DFT results

## MgGa₂SnAs₄(101) surface (I-42m, #121), outermost layer a half-occupied layer of Mg, subsurface As
r2SCAN+rVV10 results
Mg surface-atom displacement along the outward normal, referenced to the slab center: -0.63 Å

## cubic Sc2O3 (Ia-3), Mg on Sc's site next to Si on Sc's site
r²SCAN results
pairing energy for Mg_Sc⁻ + Si_Sc⁺ → (Mg_Sc–Si_Sc)⁰ (positive if bound): 0.24 eV
pairing energy for Mg_Sc⁻ + Si_Sc⁻ → (Mg_Sc–Si_Sc)²⁻ (positive if bound): -0.07 eV

## AgZn₂InTe₄(110) surface (I-42m, #121), outermost layer AgInTe₂, subsurface Zn₂Te₂, from the bulk band edges
HSE06 results
ionisation energy: 5.43 eV

## collinsite (Ca₂Mg(PO₄)₂·2H₂O), calcium-site lanthanum
r2SCAN with HSE06 band edges results
remark: further charges may be stable
unpaired electron number in the q = +1 state: 0.00
unpaired electron number in the q = 0 state: 1

## alpha-SnO, oxygen monovacancy neighboring tin-site sodium
HSE06 results
remark: at or just beyond a band edge in HSE06
(−/+) defect level above the top of the valence band: 0.61 eV
(−/+) defect level below the bottom of the conduction band: 0.00 eV

## UFeSi(100) surface (Pnma, #62), outermost layer Si, subsurface Fe
r²SCAN results
Si surface-atom displacement along the outward normal, referenced to the slab center: -0.02 Å

## SrLaAgSe₂S (Cmcm, #63), selenium monovacancy
HSE06 results
remark: further charges may be stable
(+/2+) defect level above the top of the valence band: 1.15 eV
(+/2+) defect level below the bottom of the conduction band: 1.17 eV
(0/+) defect level above the top of the valence band: 1.49 eV
donor ionization energy (0/+): 0.82 eV

## Sr₂MgWO₆ (I4/m, #87), tungsten-on-magnesium antisite defect
HSE06 results
(3+/4+) defect level above the top of the valence band: 3.47 eV
(3+/4+) defect level below the bottom of the conduction band: 0.99 eV
(2+/3+) defect level above the top of the valence band: 3.58 eV
(2+/3+) defect level below the bottom of the conduction band: 0.88 eV
(+/2+) defect level above the top of the valence band: 3.64 eV
(+/2+) defect level below the bottom of the conduction band: 0.82 eV